Computed values

HSE06 ΔSCF predicts that an O atom (bonded to 1 Ga at 1.74 Å and 1 Zn at 1.81 Å with an angle of 123°; 4.0 Å from the defect's centre; 0.8 Å into the amorphous InGa3Zn2O8 from the interface) at N on O's site with added H (charge +6; 1.6 Å into the amorphous InGa3Zn2O8 from the interface) in a stack of amorphous Al2O3 on amorphous InGa3Zn2O8 (remark: atoms' shifts narrowly missed their lab check; one small model of the interface; includes a wider rearrangement of the stack; an unsure alignment) has an O 1s core-electron binding energy shift (ΔCEBE), zeroed at the interior average of the amorphous InGa3Zn2O8 film without the defect of -0.05 eV.
r2SCAN+rVV10 predicts that HfO2 (polar orthorhombic Pca2₁) doped with Lu on 6.25% of the cation sublattice and charge-balanced by vacancies on 1.56% of O sites ((111) film at -2% biaxial strain, one quasi-random Hf30Lu2O63 cell, uniform polarization reversal with oxygen crossing the cation planes, through Pbcm) has a volume per cation at the transition state of 32.06 Å3 and a calculated band-gap energy (at the transition state) of 3.36 eV.
r2SCAN+rVV10 predicts that an N atom (bonded to 3 C and Al) of intact adsorbed AlH3(NEtMe2) on clean Cu(111) surface (coverage 1.14 per nm²) (remark: at best metastable, as a reacted form is lower) has a N-C bond length (min) of 1.48 angstrom, a maximum N–C bond length of 1.49 angstrom, a bonded N–Al distance of 2.07 angstrom and a vertical offset Δz from the highest non-H atom of the pre-adsorption surface of 3.6 angstrom.
transition-state theory on r2SCAN+rVV10 gives a single Co adatom on the Al_0.75In_0.25 top layer of Al(111) (remark: not checked against measurements; the adatom is metastable, as it's lower once it enters or rearranges the surface; functionals disagree on its spin; the added element's arrangement is assumed; the prefactor is assumed, and may be tenfold off) a kex per path, adatom ↔ surface atom (T = 25 °C) of 240 s⁻¹, a kex per path, adatom ↔ surface atom (T = 100 °C) of 27000 s⁻¹, a kex per path, adatom ↔ surface atom (T = 250 °C) of 5.7e+06 s⁻¹ and a kex per path, adatom ↔ surface atom (T = 400 °C) of 1.1e+08 s⁻¹.
RPBE on r2SCAN+rVV10 geometries gives one Sc atom on a perfect, vacancy-free 1T-HfS2 ML sheet (freestanding) (remark: the same calculation in r2SCAN+rVV10 missed its lab check; may not be converged) an Eb at the lowest-energy site, relative to the free atom (positive = bound) of 3.82 eV and an ETS (through-sheet penetration, free atom = 0) of -0.82 eV.
HISS predicts that the H_{i}-Sc_{Si} complex in 4H-SiC in P63mc (on the quasi-cubic site of Si, net spin 1 μB at charge -1 and 0 μB at charge -2, in a metastable form at charge -1) (remark: one charge is never the lowest (negative U); such values missed their lab check) has a Franck–Condon shift dFC in charge state -1, from the geometry of charge state -2 of 0.56 eV, a SHR in charge state -1, from the geometry of charge state -2 of 12, a ħω_eff, charge state q = -1, along the -1/-2 configuration coordinate of 42 meV, a Franck–Condon shift dFC in charge state -2, from the geometry of charge state -1 of 1.15 eV, a SHR in charge state -2, from the geometry of charge state -1 of 18 and a ħω_eff, charge state q = -2, along the -1/-2 configuration coordinate of 62 meV.
PBE0-D3(BJ)//ωB97X-D3(BJ) gives an intermediate of the gas-phase ligand exchange Pt(CH3)3Cp + Zn(C2H5)2 → Pt(C2H5)(CH3)2Cp + Zn(C2H5)(CH3) (singlet, with both the old and the new bonds) (remark: not checked against measurements) a ΔH_298 with respect to the isolated reactants of 71.4 kJ mol⁻¹.
r2SCAN-D4/SMD//B3LYP-D4 predicts that the aqueous-phase water attack that cleaves the Si-O bond of a low-k carbon-doped oxide model (the Si(CH3)(OH)2-OSiH3 cluster) (no further explicit waters, etchant at 1 mol/L, associative path) (remark: this method missed its lab check) has a reactant-complex free energy at 25 °C, referenced to the free reactants of 5.3 kJ mol⁻¹, a relative Gibbs energy of TS1 (Si-O formation, 25 °C, separated reactants taken as zero) of 119.8 kJ mol⁻¹, a ΔG of the adduct intermediate with respect to the separate reactants at 25 °C of 114.0 kJ mol⁻¹, a relative Gibbs energy of TS2 (Si-O cleavage and H transfer, 25 °C, separated reactants = 0) of 144.3 kJ mol⁻¹ and a product-complex free energy at 25 °C, referenced to the free reactants of 25.1 kJ mol⁻¹.
hybrid DFT (HSE06) predicts that the Va_{O}-Ga_{Hf} complex in ZrHfO4 in Pc (on the O site with 2 Hf + 1 Zr neighbours at a mean 2.11 Å, net spin 0 μB at charge +1 and 1 μB at charge 0, in a metastable form at charge +1) (remark: one charge is never the lowest (negative U); the host also self-traps holes; such energies were too low in their lab check) has a photon energy of vertical emission on hole capture at charge 0, if radiative of 2.65 eV and a Franck-Condon photoionization energy for hole release from charge +1 of 5.27 eV.
HSE06-D3(BJ)//r2SCAN+rVV10 with a ωB97M-V cluster correction gives the reaction O-H* + ZrCp(NMe2)3 → O-Zr(NMe2)3* + CpH (first ligand exchange) on α-cristobalite SiO2(101) surface with 4.9 single silanol groups/nm² (1.63 nm² cell) (remark: r2SCAN+rVV10 missed its lab check on barriers; a barrierless path may exist; a higher saddle may lie on the way; other bonds change too) a reverse barrier height measured from the adsorbed product state of 1.44 eV.
binary-encounter-Bethe (BEB) theory on G0W0 levels//ωB97X-D3(BJ) gives gaseous SnF4(NCMe) (name: (acetonitrile)tetrafluorotin) (remark: not checked against measurements) an incident electron energy at maximum ionization cross section of 99 eV.
r2SCAN ΔSCF on HSE06 geometries gives an O atom (bonded to 1 C at 1.30 Å and 1 In at 2.22 Å with an angle of 110°; bonded to the added C; 1.4 Å into the amorphous In3GaZn2O8 from the interface) at C on O's site with added H (charge +7; 0.6 Å into the amorphous In3GaZn2O8 from the interface) in a stack of amorphous In3GaZn2O8 with an amorphous Al2O3 overlayer (remark: atoms' shifts narrowly missed their lab check; one small model of the interface; includes a wider rearrangement of the stack; an unsure alignment; atoms move off their sites) an O 1s core-electron binding energy shift (ΔCEBE), zeroed at the interior average of the amorphous In3GaZn2O8 film without the defect of 2.59 eV.
RPBE//rev-vdW-DF2 predicts that an adlayer of vtms on Al/Cu-terminated θ-CuAl2(101) (1.88 nm² cell, vtms: vinyltrimethylsilane, SiC5H12) (remark: not checked against measurements) has an E_ads per adsorbate at 0.5 nm⁻² (average, negative = bound) of 0.15 eV, an E_ads per adsorbate at 1.1 nm⁻² (average, negative = bound) of 0.29 eV, an E_ads per adsorbate at 1.6 nm⁻² (average, negative = bound) of 0.29 eV, an E_ads per adsorbate at 2.1 nm⁻² (average, negative = bound) of 0.31 eV and an E_ads per adsorbate at 2.7 nm⁻² (average, negative = bound) of 0.59 eV.
HSE06 ΔSCF on r2SCAN+rVV10 geometries gives an O atom (in CH3O; bonded to C, and to 2 Zn of the surface) of the adsorbed product of the step MeOH → OMe* + H* (MeOH dissociates at a bond to H) on pristine (10-10)-oriented slab of wurtzite-phase ZnO (coverage 0.75 per nm²) (remark: the product may have lower forms) an EB(O 1s) (adsorbate-free surface E_vac = 0, calibrated to one experimental line) of 535.97 eV and a ΔEB(O 1s) relative to the substrate line of 0.60 eV.
RPBE//rev-vdW-DF2 predicts that the reaction Ru(Me-amd)2(CO)2* → Ru(CH3NC(CH3)NCH2)(Me-amd)(CO)2* + H* on Ru(10-15) precovered with 10.6 B per nm² (1.69 nm² cell, Me-amd: N,N'-dimethylacetamidinate) (remark: the barrier may be far too high, as the path may not begin at the reactant's lowest pose; the surface itself rearranges; the search may have missed a lower arrangement of the layer) has an apparent activation energy relative to the gas-phase reactant of -0.06 eV.
DFT (r2SCAN) gives bulk CdTe (F-43m) in which 6.25% of the tellurium sites are occupied by arsenic (impurity density 9.0×10²⁰ cm⁻³) (periodic array of neutral dopants, at the undoped r2SCAN+rVV10 lattice, no spin-orbit coupling) (remark: not checked against measurements) a hole–dopant coupling strength (RMS matrix element × cell volume, Δk = 0.68 Å⁻¹, 0.19 eV from the VBM) of 95 eV Å³.
DFT (r2SCAN) gives the Sn_{Si}-Ga_{Si} complex in diamond cubic Si in Fd-3m (in its lowest form at each charge) (remark: the pair may not be bound) an ε(0/1-) − Ev of 0.08 eV, a rate of change with pressure of ET − EV for the (0/-1) level of -2 meV/GPa and a rate of change with pressure of EC − ET for the (0/-1) level of -16 meV/GPa.
DFT (r2SCAN) predicts that the H_{i}-Bi_{Ge} complex in α-Ge (in its lowest form at each charge) has a minimum principal component of the elastic dipole tensor for q = 0 (positive = expansive) of 7.9 eV, a second-largest principal component of the elastic dipole tensor for charge state 0 (positive if the defect expands the lattice) of 7.9 eV and an elastic dipole tensor, max. principal value (q = 0, > 0 for expansion) of 10.6 eV.
RPBE//rev-vdW-DF2 gives the reaction RuH2(PF3)4* → RuH(PF3)4* + H* on Al-terminated RuAl(100) precovered with 13.6 H per nm² (1.61 nm² cell) (remark: any barrier to entering the layer is left out; only an estimate, as no saddle converged) an apparent activation energy relative to the gas-phase reactant of 0.13 eV.
r2SCAN with semicore states predicts that an O atom (bonded to 1 In, 1 Ga and 1 Zn at 1.82 to 2.06 Å) (the highest in coupling of 3 such) in amorphous In-Ga-Zn oxide (In:Ga:Zn = 1:3:6) (defect-free, quenched sample 7) (remark: such values missed their lab check; a learned potential made the glass) has a ¹⁷O QCC (C_Q) of 5.60 MHz.
PW6B95-D3(BJ)//ωB97X-D3(BJ) gives the gas-phase oxidative addition Pt(CH3)2(cod) + N2H4 → Pt(CH3)2(NH2)2(cod) (cod: 1,5-cyclooctadiene) (remark: the same calculation in ωB97M-V missed its lab check on transition metals' reaction enthalpies; the path may end in a higher isomer of the product) a ΔH of reaction at 298 K of 34.2 kJ mol⁻¹.
r2SCAN+rVV10 with HSE06 band edges gives Ca_{Mo} in 2H-MoSe2 an ε(0/1-) − Ev of 0.40 eV, an Ec − ε(0/1-) of 0.99 eV, an ε(1-/2-) − Ev of 0.89 eV and an Ec − ε(1-/2-) of 0.50 eV.
transition-state theory on r2SCAN+rVV10 gives 1H-MoS2 monolayer (free-standing) with two nearest-possible S vacancies on opposite faces, plus one C atom (remark: not checked against measurements; only between two bound sites, not for getting free; rough, by a factor of ten or more; no tunnelling) a common logarithm of the rate per second of passage over the barrier through the sheet, from where it lands, at 25 °C of 5.5, a log10 of the pre-exponential factor in s⁻¹ for permeation through the sheet starting where the guest lands, 25 °C of 13.1, a common logarithm of the rate per second of passage over the barrier through the sheet, from where it lands, at 400 °C of 9.7 and a log10 of the pre-exponential factor in s⁻¹ for permeation through the sheet starting where the guest lands, 400 °C of 13.1.
hybrid DFT (HSE06) gives the Va_{Ga}-Mn_{Ga} complex in hexagonal GaN (charge +2, spin 5/2, about Cs symmetry, nucleus: Ga with 4 N at 1.93 to 1.95 Å, 5.17 Å from the atom with the most spin) (remark: a state with opposed spins is lower; the ground state is unsure; the isotropic part lacks core polarization) a ⁶⁹Ga principal hyperfine coupling constant (smallest in magnitude) of -20.0 MHz, an intermediate-magnitude principal value of the ⁶⁹Ga hyperfine tensor of -20.4 MHz and a ⁶⁹Ga A-tensor eigenvalue of largest magnitude of -20.7 MHz.
hybrid DFT (HSE06) gives the La_Si point defect near the Si4O5N2/Si(001) interface (1.5 Å into the amorphous Si4O5N2 from interface 2, at a site bonded to 1 N + 3 O) (remark: one site in one model) a total spin magnetization in charge state 0 of 1 Bohr magnetons, a shortest bond length of the La atom, to O, charge state 0 of 2.174 angstrom, an intrinsic atomic orbital (IAO) partial charge of La in charge state 0 of 1.23 e and a Hirshfeld spin population of the most spin-polarized atom, Si, charge state 0 of 0.37 Bohr magnetons.
transition-state theory with Eckart tunneling on PW6B95-D3(BJ)//ωB97X-D3(BJ) gives the gas-phase oxidative addition Rh(C2H4)Cp + HF → RhH(C2H4)CpF (remark: the same calculation in ωB97M-V missed its lab check on rates; may be far slower at low pressure) a log10 rate constant (cm3 molecule-1 s-1, 100 °C, high-P limit) of -16.6, a log10 rate constant (cm3 molecule-1 s-1, 200 °C, high-P limit) of -15.9, a log10 rate constant (cm3 molecule-1 s-1, 300 °C, high-P limit) of -15.4 and a log10 rate constant (cm3 molecule-1 s-1, 400 °C, high-P limit) of -15.0.
DFT (r2SCAN) predicts that an O atom (bonded to 2 In and 2 Zn; to 2 In and 1 Zn without the defect; 3.92 Å from the defect) at an O vacancy holding one H (charge -1; as H on metal; the missing O was bonded to 3 In and 1 Ga; nearest metals In at 2.2 Å, In at 2.6 Å, Ga at 2.7 Å, In at 2.8 Å and In at 3.3 Å) in a-In–Ga–Zn–O with cation ratio In:Ga:Zn = 5:1:6 (remark: such values missed their lab check; a learned potential made the glass; it may ionize in a larger cell; metals trap two of the electrons, and in HSE06 such forms are almost never as stable as charge +1) has a ¹⁷O QCC (C_Q) of 2.61 MHz and an EFG asymmetry parameter η of 0.85.
r2SCAN+rVV10//rev-vdW-DF2 predicts that SiBrCH3 adsorbate on the Si-terminated (021) surface of ZrSi2 (axis setting c < a < b) (remark: the same calculation in rev-vdW-DF2 missed its lab check) has an E_f (vs. CH4(g), SiH4(g), HBr(g), H2(g)) of -1.66 eV.
r2SCAN on HSE06 geometries gives Mn_{Ti} in antiferrodistortive TiSrO3 (charge 0, spin 3/2, about C1 symmetry) (remark: some of the distortion may be the host's own; its structure isn't quite that of the measured centre) an integrated spin density summed over all Mn sites of 2.74 electrons, an integrated spin density summed over all O sites of 0.23 electrons, an integrated spin density summed over all Sr sites of 0.01 electrons and an integrated spin density summed over all Ti sites of 0.02 electrons.
PBEsol (partly with r2SCAN force constants) + T-matrix and Boltzmann transport gives Fe_{Sn} in tetragonal rutile SnO2 (charge -1, 5 unpaired electrons, no free-carrier scattering, 1e20 defects/cm³) (remark: the same calculation in r2SCAN missed its lab check on dopants that give free carriers; the defect's scattering is probably a little low; leaves out scattering by the defect's spin or reorientation) a mean defect scattering rate of 1.5 THz phonons of 0.48 ns⁻¹, a mean defect scattering rate of 2 THz phonons of 1.5 ns⁻¹, a mean defect scattering rate of 3 THz phonons of 16 ns⁻¹, a mean defect scattering rate of 4 THz phonons of 17 ns⁻¹, a mean defect scattering rate of 6 THz phonons of 13 ns⁻¹ and a mean defect scattering rate of 8 THz phonons of 21 ns⁻¹.
optB88-vdW//rev-vdW-DF2 gives SiF2I* → SiFI* + F* on Si-terminated HfSi(210) (b < c < a) (remark: not checked against measurements) a surface reaction energy ΔE, each adsorbate in its own cell of 0.04 eV.
DFT (r2SCAN) gives Fe_{Hf} in hafnon (HfSiO4) (net spin 5 μB at charge -1 and 4 μB at charge -2) (remark: this method missed its lab check) an ε(1-/2-) − Ev of 3.61 eV and an Ec − ε(1-/2-) of 2.38 eV.